When Sn2ZrHfS8 (space group I-4m2, no. 119) is calculated with r2SCAN meta-GGA, the hole eff. mass (directional harmonic avg.) is 0.896 m_0.
When Ga2InP2Sb (space group Imm2, no. 44) is calculated with r2SCAN meta-GGA (remark: doubtful), the hole eff. mass (directional harmonic avg.) is 0.129 m_0.
When MgCdS2 (space group Cm) is calculated with HSE06 hybrid DFT, the hole eff. mass (directional harmonic avg.) is 0.613 m_0.
We ran SOGGA on Mn2PbCl6 (space group P-31m, no. 162) (remark: doubtful) and found that its hole eff. mass (directional harmonic avg.) is 1.301 m_0.
We ran DFT (PBEsol) on Mg2Ge2SbAs2P (space group C2) and found that its hole eff. mass (directional harmonic avg.) is 0.145 m_0, its modulus of rigidity (Hill average) is 23.42 GPa, its E_VRH is 61.66 GPa, its max. Γ phonon freq. (computed cell) is 357.8 cm^-1, its ΔE_mix vs. I212121 MgGeSbAs and I212121 MgGeAsP is -1.304 meV per atom and its Poisson's ratio (Voigt–Reuss–Hill average) is 0.316.
We ran optB88-vdW on V2Ag3LiK2O8 (space group P-4, no. 81) (remark: doubtful) and found that its hole eff. mass (directional harmonic avg.) is 1.759 m_0.
When B6P5N (space group P-62m, no. 189) is calculated with r2SCAN+rVV10 (remark: doubtful), the hole eff. mass (directional harmonic avg.) is 0.241 m_0.
When Sr2InGa3S8 (space group P222) is calculated with r2SCAN meta-GGA, the hole eff. mass (directional harmonic avg.) is 0.909 m_0, the median of the optical transition energies is 6.609 eV and the ΔE_mix vs. I422 SrIn2S4 and I422 SrGa2S4 is 8.596 meV per atom.